* orthorhombic MoWP2I2 (space group Pmc2_1), biaxially strained by -4.5% in the (010) plane, cell otherwise fixed: optB88-vdW N(E) within ~0.4 eV of EF 0.559 states/eV per atom
* tetragonal ZrTi3Nb2N6 (zirconium titanium niobium nitride) (space group P4/mmm): TPSS N(E) within ~0.4 eV of EF 0.438 states/eV per atom
* orthorhombic Ca-Mg-Co-Al compound CaMgCo2Al8 (space group Cmmm), (001) plane strained biaxially by -1%: r2SCAN meta-GGA N(E) within ~0.4 eV of EF 0.263 states/eV per atom
* tetragonal Co-Ir compound CoIr (space group P4/nmm), P4/nmm-ordered, unlike-pair fraction 50%: GGA-PBE N(E) within ~0.4 eV of EF 1.388 states/eV per atom, near-EF spin polarization -9.75 %, maximum atom-resolved spin moment 1.562 μ_B
* TaNbC2 (space group P-6): GGA-PBE N(E) within ~0.4 eV of EF 0.585 states/eV per atom
* cubic Sn3Y: WC (remark: doubtful) N(E) within ~0.4 eV of EF 0.472 states/eV per atom
* trigonal HfTiVN3 (hafnium titanium vanadium nitride) (space group P3m1): GGA-PBE N(E) within ~0.4 eV of EF 0.530 states/eV per atom
* trigonal VMo3S5Se3 (space group P3m1): PBE+D3(BJ) N(E) within ~0.4 eV of EF 0.154 states/eV per atom, near-EF spin polarization -20.29 %, maximum atom-resolved spin moment 0.715 μ_B
* cubic Co3NiSi8 (cobalt nickel silicide) (space group Pm-3m), uniaxial strain ∥ [110]: +1%: r2SCAN meta-GGA N(E) within ~0.4 eV of EF 0.278 states/eV per atom, total energy per atom referenced to zero strain 0.618 meV/atom, uniaxial stress (tension positive) 1.889 GPa
* orthorhombic Cu6STe5 (space group Pmm2), biaxially strained by +1.5% in the (001) plane, cell otherwise fixed: r2SCAN meta-GGA N(E) within ~0.4 eV of EF 0.493 states/eV per atom
* NbMo3S4Se4 (space group P3m1), +1.5% biaxial strain in the (0001) plane: GFN1-xTB (tight binding) (remark: doubtful: it relaxed to a cell whose proportions differ from the given one's by over 8%) N(E) within ~0.4 eV of EF 0.293 states/eV per atom, total energy per atom referenced to zero strain 4.096 meV/atom, average of the two in-plane principal stresses (tension taken as positive) 2.219 GPa
* hexagonal SbB7N8 (space group P-6m2), with the lattice vectors of AlB7N8: PBE+D3(BJ) N(E) within ~0.4 eV of EF 0.060 states/eV per atom
* orthorhombic HfNb2VO8 (hafnium niobium vanadium oxide) (space group Cmmm), uniaxial strain ∥ [001]: +1.6%: GGA-PBEsol (remark: doubtful: the average over energy may be far from the value at the Fermi level itself, and can even change the other way) N(E) within ~0.4 eV of EF 0.406 states/eV per atom
* rhombohedral RuIr3O8 (ruthenium iridium oxide) (space group R-3): r2SCAN meta-GGA (remark: doubtful: the average over energy may be far from the value at the Fermi level itself, and can even change the other way) N(E) within ~0.4 eV of EF 0.584 states/eV per atom
* tetragonal Mn-Co compound MnCo (space group P4/mmm), with the lattice vectors of MnPd: GGA-PBEsol N(E) within ~0.4 eV of EF 1.573 states/eV per atom, near-EF spin polarization -50.70 %, maximum atom-resolved spin moment 3.284 μ_B
* cubic Hf4Co7Ge6 (hafnium cobalt germanide) (space group Im-3m): r2SCAN meta-GGA N(E) within ~0.4 eV of EF 0.424 states/eV per atom
* hexagonal TiMoN2 (titanium molybdenum nitride) (space group P-6), uniaxial strain ∥ [1-100]: -1.5%: GGA-PBEsol N(E) within ~0.4 eV of EF 0.184 states/eV per atom, total energy per atom referenced to zero strain 3.085 meV/atom, uniaxial stress (tension positive) -6.274 GPa
* trigonal Pb6C5Ge (space group P3m1): optB88-vdW N(E) within ~0.4 eV of EF 0.214 states/eV per atom
* monoclinic Co3Ni3Sn4S4 (cobalt nickel tin sulfide) (space group Cm), biaxially strained by +1.6% in the (001) plane, cell otherwise fixed: r2SCAN meta-GGA N(E) within ~0.4 eV of EF 0.599 states/eV per atom
* monoclinic Si6CSn5 (space group Cm), uniaxial strain ∥ [100]: +2.4%: GGA-PBE N(E) within ~0.4 eV of EF 0.381 states/eV per atom, total energy per atom referenced to zero strain 0.690 meV/atom, uniaxial stress (tension positive) 0.408 GPa
* ZrTi4Nb3N8 (space group R3m), at 20 GPa: DFT-LDA N(E) within ~0.4 eV of EF 0.364 states/eV per atom
* PtSSe (space group Cm): vdW-DF-cx N(E) within ~0.4 eV of EF 0.179 states/eV per atom
* rhombohedral WCo2Ni2Si7 (tungsten cobalt nickel silicide) (space group R3m), biaxially strained by +1% in the (0001) plane, cell otherwise fixed: GGA-PBEsol N(E) within ~0.4 eV of EF 0.347 states/eV per atom, total energy per atom referenced to zero strain 3.434 meV/atom, average of the two in-plane principal stresses (tension taken as positive) 4.072 GPa
* BaMoP2O8 (space group C2/m): revTPSS (remark: doubtful) N(E) within ~0.4 eV of EF 0.225 states/eV per atom, near-EF spin polarization 99.95 %
* cubic CdSe (cadmium(II) selenide) (space group Fm-3m), Pmmn before relaxation: r²SCAN+D3(BJ) (remark: doubtful) N(E) within ~0.4 eV of EF 0.088 states/eV per atom
* orthorhombic Ta3Mo5Si8 (tantalum molybdenum silicide) (space group Pmm2): GGA-PBEsol N(E) within ~0.4 eV of EF 0.515 states/eV per atom
* monoclinic MoGeSi (space group P2_1/m), uniaxial strain ∥ [100]: +3%: GGA-PBE N(E) within ~0.4 eV of EF 0.155 states/eV per atom, total energy per atom referenced to zero strain 10.64 meV/atom, uniaxial stress (tension positive) 7.366 GPa
* trigonal W2Ta2Se5Te3 (space group P3m1): GGA-PBEsol N(E) within ~0.4 eV of EF 0.391 states/eV per atom
* orthorhombic InAs (indium(III) arsenide) (space group Pmmn), with the lattice vectors of InSb: GGA-PBEsol N(E) within ~0.4 eV of EF 0.474 states/eV per atom
* orthorhombic Ta2P3 (tantalum phosphide) (space group Pnma): GGA-PBE N(E) within ~0.4 eV of EF 0.419 states/eV per atom
* orthorhombic NbW2MoS8 (niobium tungsten molybdenum sulfide) (space group Pmm2): GFN1-xTB (tight binding) N(E) within ~0.4 eV of EF 0.296 states/eV per atom, G_VRH 27.27 GPa, E_VRH 70.47 GPa
* hexagonal W3Mo5N8 (tungsten molybdenum nitride) (space group P-6m2), biaxially strained by -2.25% in the (0001) plane, cell otherwise fixed: GGA-PBEsol N(E) within ~0.4 eV of EF 0.368 states/eV per atom, total energy per atom referenced to zero strain 30.67 meV/atom, average of the two in-plane principal stresses (tension taken as positive) -22.82 GPa